Calculated properties

orthorhombic BaSi$_{2}$ / r2SCAN meta-GGA (remark: doubtful) / mean electronic relative permittivity: 10.32 / long-wavelength refractive index (mean over directions): 3.213
Li3GaI4 [I4/mmm] / r2SCAN meta-GGA / mean electronic relative permittivity: 5.147 / long-wavelength refractive index (mean over directions): 2.269